Simulation summary

Formula; Case; Functional; E_HOMO − E_vac of the slab (after the step, any gaseous product desorbed) [eV]; Vacuum-aligned lowest unoccupied level of the product slab, free of gaseous products [eV]; Dipole moment change Δμz per cell (z pointing out of the surface, after minus before the step, any volatile product removed) [e Å]
hydroxylated (101) face of α-cristobalite (SiO2) bearing 4.9 Q³ silanols per nm²; etch step (*O)3Si(OCH3) + HF(g) → (*O)3SiF + CH3OH(g) (HF replacing OCH3), A_cell = 1.63 nm²; r2SCAN+rVV10; -8.24; -1.54; -0.13